{"formula": "MgTaRh2", "sg": "P4/mmm", "xc": "DFT-r2SCAN", "near-Fermi-level density of states (DOS, window half-width ≈ 0.4 eV) [states/eV per atom]": 0.738}
{"formula": "Mn5Si3-type Zr5Si3", "sg": "P6_3/mcm", "case": "Ru-on-Zr substitution (8-fold site), Ru doping level: 10%", "xc": "OFR2", "near-Fermi-level density of states (DOS, window half-width ≈ 0.4 eV) [states/eV per atom]": 0.576}
{"formula": "MgZr6Sn", "sg": "P-6m2", "xc": "DFT-r2SCAN", "near-Fermi-level density of states (DOS, window half-width ≈ 0.4 eV) [states/eV per atom]": 0.851}
{"formula": "Ta2NbCN2", "sg": "Cm", "case": "Hf-on-Ta substitution (site 2 of 4), substitution level 1/12", "xc": "r²SCAN+SOC", "near-Fermi-level density of states (DOS, window half-width ≈ 0.4 eV) [states/eV per atom]": 0.413}
{"formula": "Mn2Rh6B", "sg": "Fm-3m", "case": "neutral missing B atom, 36-site supercell", "xc": "DFT-HSE06", "near-Fermi-level density of states (DOS, window half-width ≈ 0.4 eV) [states/eV per atom]": 0.530, "spin polarization around the Fermi energy [%]": -5.42, "largest local magnetic moment (spin contribution) [μ_B]": 4.418}
{"formula": "Ca5Ir3O12", "sg": "P-62m", "case": "Mg-on-Ca substitution (7-fold site), substitution level 1/10", "xc": "DFT-PBEsol", "near-Fermi-level density of states (DOS, window half-width ≈ 0.4 eV) [states/eV per atom]": 0.524}
{"formula": "CaRhZn", "sg": "C2/m", "xc": "r²SCAN+D3(BJ)", "near-Fermi-level density of states (DOS, window half-width ≈ 0.4 eV) [states/eV per atom]": 0.522}
{"formula": "Ta2Nb4CN5", "sg": "Pmm2", "xc": "r²SCAN+SOC", "near-Fermi-level density of states (DOS, window half-width ≈ 0.4 eV) [states/eV per atom]": 0.293}
{"formula": "La2ScPt3Si4", "sg": "P-4m2", "xc": "HSE12", "near-Fermi-level density of states (DOS, window half-width ≈ 0.4 eV) [states/eV per atom]": 0.302}
{"formula": "V6IrNi", "sg": "Pm-3", "case": "Mn substituting for Ir, 1 in 4", "xc": "DFT-r2SCAN", "near-Fermi-level density of states (DOS, window half-width ≈ 0.4 eV) [states/eV per atom]": 0.915}
{"formula": "Ag3Br4Cl", "sg": "Cm", "xc": "TM", "near-Fermi-level density of states (DOS, window half-width ≈ 0.4 eV) [states/eV per atom]": 0.432}
{"formula": "Ti5NbC2N4", "sg": "P3m1", "case": "neutral N vacancy (site 1 of 4), 48-atom cell", "xc": "DFT-HSE06", "near-Fermi-level density of states (DOS, window half-width ≈ 0.4 eV) [states/eV per atom]": 0.271}
{"formula": "CoPdAu2In", "sg": "P3m1", "case": "neutral In vacancy, 30-atom cell", "xc": "HSE03", "near-Fermi-level density of states (DOS, window half-width ≈ 0.4 eV) [states/eV per atom]": 0.376, "spin polarization around the Fermi energy [%]": -0.30, "net spin magnetic moment per cell [μ_B]": 0.343, "largest local magnetic moment (spin contribution) [μ_B]": 2.234}
{"formula": "Ra2ScWO6", "sg": "Fm-3m", "case": "Ta substituting for W, 1 in 4", "xc": "DFT-r2SCAN", "near-Fermi-level density of states (DOS, window half-width ≈ 0.4 eV) [states/eV per atom]": 0.272}
{"formula": "Sr2MoAlO6", "sg": "Fm-3m", "xc": "DFT-r2SCAN", "near-Fermi-level density of states (DOS, window half-width ≈ 0.4 eV) [states/eV per atom]": 0.282, "spin polarization around the Fermi energy [%]": 95.59, "largest local magnetic moment (spin contribution) [μ_B]": 0.652}
{"formula": "alpha-yttrium dicarbide", "case": "Si-on-C substitution, substitution level 1/16", "xc": "r²SCAN+rVV10", "near-Fermi-level density of states (DOS, window half-width ≈ 0.4 eV) [states/eV per atom]": 0.254}
{"formula": "Ta2NbMoS8", "sg": "Pmm2", "case": "neutral missing S atom (next to 1 Nb and 2 Ta), 24-site supercell", "xc": "DFT (LDA)", "near-Fermi-level density of states (DOS, window half-width ≈ 0.4 eV) [states/eV per atom]": 0.413}
{"formula": "RuRh3", "sg": "Pm-3m", "case": "neutral Rh vacancy, 32-atom cell", "xc": "WC", "near-Fermi-level density of states (DOS, window half-width ≈ 0.4 eV) [states/eV per atom]": 1.287}
{"formula": "YMn2Al2C", "sg": "P4/mmm", "case": "neutral missing Al atom, 24-site supercell", "xc": "DFT-PBEsol", "near-Fermi-level density of states (DOS, window half-width ≈ 0.4 eV) [states/eV per atom]": 0.632, "spin polarization around the Fermi energy [%]": -18.89, "net spin magnetic moment per cell [μ_B]": 8.71, "largest local magnetic moment (spin contribution) [μ_B]": 1.243}
{"formula": "Zr4HfWPd2Si8", "sg": "Cm", "xc": "DFT-r2SCAN", "remark": "doubtful: the cells may differ in a second way, such as a distortion that only some of them made, so their differences needn't come from the stated change", "near-Fermi-level density of states (DOS, window half-width ≈ 0.4 eV) [states/eV per atom]": 0.433, "Zr2HfPdSi4–Zr2WPdSi4 mixing energy (Pm endmembers as reference) [meV/atom]": 30.77}
{"formula": "Ru2CoNiAl4", "sg": "P4/mmm", "case": "Ir substituting for Ru (site 1 of 2), 1 in 8", "xc": "DFT-PBEsol", "near-Fermi-level density of states (DOS, window half-width ≈ 0.4 eV) [states/eV per atom]": 0.271}
{"formula": "infinite-layer CaCuO2", "case": "Ag-on-Ca substitution, substitution level 1/8", "xc": "DFT-HSE06", "near-Fermi-level density of states (DOS, window half-width ≈ 0.4 eV) [states/eV per atom]": 0.162}
{"formula": "super-Cmcm indium(III) antimonide", "case": "Li-on-In substitution (site 1 of 2), substitution level 1/12", "xc": "DFT-HSE06", "near-Fermi-level density of states (DOS, window half-width ≈ 0.4 eV) [states/eV per atom]": 0.296}
{"formula": "Co3Cu4Al", "sg": "P3m1", "case": "Mn substituting for Cu (site 3 of 4), 6.25% Mn", "xc": "DFT-r2SCAN", "near-Fermi-level density of states (DOS, window half-width ≈ 0.4 eV) [states/eV per atom]": 0.514, "spin polarization around the Fermi energy [%]": -48.95, "net spin magnetic moment per cell [μ_B]": 25.55, "largest local magnetic moment (spin contribution) [μ_B]": 3.759}
{"formula": "Cu3Au-type TiIr3", "case": "Ag-on-Ti substitution, substitution level 1/8", "xc": "DFT-r2SCAN", "near-Fermi-level density of states (DOS, window half-width ≈ 0.4 eV) [states/eV per atom]": 0.795}
{"formula": "fluorite-type PtSn2", "case": "Co-on-Pt substitution, substitution level 1/8", "xc": "DFT-PBEsol", "remark": "doubtful", "near-Fermi-level density of states (DOS, window half-width ≈ 0.4 eV) [states/eV per atom]": 0.338}
{"formula": "ordered Sr0.5Ca2.5Mg2", "sg": "P4/mmm", "xc": "DFT-r2SCAN", "near-Fermi-level density of states (DOS, window half-width ≈ 0.4 eV) [states/eV per atom]": 0.888}
{"formula": "Hf2TaSe6", "case": "nanosheet", "xc": "DFT-r2SCAN", "near-Fermi-level density of states (DOS, window half-width ≈ 0.4 eV) [states/eV per atom]": 0.368}
{"formula": "Co6LiZnGa4", "sg": "I4/mmm", "xc": "r²SCAN+rVV10", "near-Fermi-level density of states (DOS, window half-width ≈ 0.4 eV) [states/eV per atom]": 0.635, "Co3ZnGa2–Co3LiGa2 mixing energy (P4/mmm endmembers as reference) [meV/atom]": -17.23}
{"formula": "EuRh3B", "sg": "R-3m", "xc": "DFT-PBEsol", "near-Fermi-level density of states (DOS, window half-width ≈ 0.4 eV) [states/eV per atom]": 2.042, "spin polarization around the Fermi energy [%]": 70.56, "largest local magnetic moment (spin contribution) [μ_B]": 6.413}
{"formula": "FeCo2Ni", "sg": "R3m", "case": "Ga-on-Ni substitution, Ga doping level: 11.1%", "xc": "DFT-PBEsol", "near-Fermi-level density of states (DOS, window half-width ≈ 0.4 eV) [states/eV per atom]": 1.147, "spin polarization around the Fermi energy [%]": -40.30, "net spin magnetic moment per cell [μ_B]": 53.54, "largest local magnetic moment (spin contribution) [μ_B]": 2.261}
{"formula": "Ni3In", "sg": "Pm-3m", "xc": "DFT-r2SCAN", "near-Fermi-level density of states (DOS, window half-width ≈ 0.4 eV) [states/eV per atom]": 0.741, "spin polarization around the Fermi energy [%]": -52.22, "largest local magnetic moment (spin contribution) [μ_B]": 0.338}